formula, symmetry, case, method, remark, result
beta-Si3N4, -, "Al–H defect pair (Al_Si–H_i), net spin 1 μB at charge -1 and 0 μB at charge -2", DD-r2SCAN, "one charge is never the lowest (negative U); it has rearranged away from the named sites; the pair isn't bound at some charges; one vibration describes it poorly; such barriers missed their lab check, and real ones can be far lower", classical capture barrier from the configuration-coordinate curves (electron capture at charge -1) 1.27 eV; Marcus capture barrier (electron capture at charge -1) 0.15 eV; Marcus capture barrier (hole capture at charge -2) 0.43 eV
surface reaction SiH4* → SiH3* + H* over CoSi(100) (Co/Si termination) at an iPr-amd coverage of 1.3 per nm², -, "1.56 nm² cell, iPr-amd: N,N'-diisopropylacetamidinate", optB88-vdW//rev-vdW-DF2, the same calculation in rev-vdW-DF2 missed its lab check on clean surfaces' barriers; the saddle has no imaginary mode on a rigid slab; the saddle is mainly another motion than the bond's breaking; the clean surface's value is doubtful; the clean surface's cell may differ in width, "energy of the transition state less that on the clean surface, both relative to the gas -0.12 eV"
amorphous InGaZnO_x (In/Ga/Zn molar ratio 2/1/1), -, "O atom (bonded to 1 In, 1 Ga and 1 Zn; 3.88 Å from the defect) at an O vacancy (charge +2; the missing O was bonded to 1 In, 2 Ga and 1 Zn; nearest metals In at 1.9 Å, Ga at 2.2 Å, Zn at 2.2 Å, Ga at 2.3 Å and Zn at 2.9 Å)", HSE06 on r2SCAN geometries, such values missed their lab check; a learned potential made the glass, quadrupole coupling C_Q of ¹⁷O 4.66 MHz
reaction Zr(cyclo[CCHCHCHCH])(Cp)* → Zr(Cp)* + cyclo[CCHCHCHCH]* on Si-terminated ZrSi2(021) (axes c < a < b), -, -, optB88-vdW//rev-vdW-DF2, the same calculation in rev-vdW-DF2 missed its lab check, activation barrier from the adsorbed reactant 1.82 eV
reactant complex of the gas-phase protolysis Cu(dmap)2 + HN(CH3)2 → Cu(N(CH3)2)(dmap) + Hdmap, -, "doublet; Hdmap: 1-dimethylamino-2-propanol, dmap: 1-dimethylamino-2-propoxide", ωB97X-D3(BJ), -, Cu-O distance (bond that the reaction breaks) 1.91 Å; Cu-O Mayer bond order (bond that the reaction breaks) 1.03; H-N distance (bond that the reaction breaks) 1.01 Å; H-N Mayer bond order (bond that the reaction breaks) 0.95; Cu-N distance (bond that the reaction forms) 2.24 Å; Cu-N Mayer bond order (bond that the reaction forms) 0.24
amorphous InGaZnO4 slab bearing 6.9 OH per square nanometer of surface, -, "band of the O-H stretch of hydrogen-bonded OH bonded to Ga and In (one mode per cell) at the reacting site before the step O-H* + WF6 → O-WF5* + HF, 1.2 nm² cell", r2SCAN+rVV10, "such values missed their lab check in r2SCAN+rVV10; one small patch, and a learned potential made the glass", harmonic wavenumber 3369 cm-1; harmonic wavenumber with D in place of H 2458 cm-1
GaAl3P4, P-43m, "interstitial H, an ordered alloy", r²SCAN, -, Bader charge of the H atom (defect charge +1) -0.55 e; Bader charge of the H atom (defect charge -1) -0.78 e
Al2Te3 analogue of monolayer α-In2Se3, -, "in a form with sixfold metals and the middle anion centred (AbCaB), on its own relaxed lattice", LDA, "not checked against measurements; the gap closes away from the polar form, so it's sensitive to the k-mesh", energy relative to the polar form 67.43 meV per 5-atom cell
Ru(10-10) with 1.1×10¹⁴ Cl/cm² on its terrace, -, "etch step *RuCl + *Cl → RuCl2(g) (the Ru is an adatom, and takes Cl from the terrace), 0.92 nm² cell", RPBE//r2SCAN+rVV10, not checked against measurements; its electronic state is in doubt; r2SCAN+rVV10's magnetism here may be an artefact; the saddle may be that of another motion, activation barrier 0.41 eV; reverse barrier (from the adsorbed products) 0.05 eV
"transfer of a CH3CH(CH2)CH3 ligand from adsorbed Al(CH3CH(CH2)CH3)2(EtCp) to the Al-terminated NiAl(100) surface, leaving Al(CH3CH(CH2)CH3)(EtCp)*", -, -, harmonic transition-state theory on optB88-vdW//rev-vdW-DF2, the same calculation in rev-vdW-DF2 missed its lab check on barriers; no saddle was found on the path, log10 of the reaction probability per collision from the gas (300 °C) 0.0
CH2CCHC(CH2)O adsorbed on Al/Cu-terminated η2-CuAl(001) (axes b < c < a), -, -, rev-vdW-DF2, -, shortest bond from adsorbate C to surface Al 2.02 Å; shortest bond from adsorbate C to surface Cu 2.30 Å; shortest bond from adsorbate O to surface Al 1.86 Å; longest C-C bond length within the adsorbate 1.49 Å; C-O bond length within the adsorbate 1.32 Å
"Co_6 on TiN(111) terminated by a complete O layer in the sites of the next N layer, with one-third of the O atoms carrying H", -, "lowest form found, unreacted with the surface", RPBE, "the same calculation in r2SCAN+rVV10 missed its lab check; a larger cell may hold a lower, longer shape; rests on an intact structure that is metastable against reacting with the surface; a cluster changed between flat and heaped in this method; an idealized termination; the flat form isn't level", binding energy per atom against isolated adatoms (positive if bound) 1.49 eV; energy to detach one atom as an isolated adatom 2.39 eV; energy per atom relative to the bulk metal 1.80 eV; binding energy per atom against free atoms (positive if bound) 2.55 eV; energy to split into adsorbed clusters of 4 and 2 atoms 3.35 eV; energy to split into adsorbed clusters of 3 and 3 atoms 3.49 eV